- monoclinic hafnium oxide, H–Ca defect pair (H<sub>i</sub>–Ca<sub>Hf</sub>), charge 0, spin 1/2, about C1 symmetry, nucleus: Hf with 7 O at 2.04 to 2.24 Å, 3.45 Å from the atom with the most spin, mean of 2 alike: PBEsol on HSE06 geometries (remark: this charge is never the stable one; the isotropic part lacks core polarization) isotropic ¹⁷⁷Hf hyperfine coupling a -8.10 MHz, axial ¹⁷⁷Hf hyperfine coupling b (A∥ = a + 2b) 0.36 MHz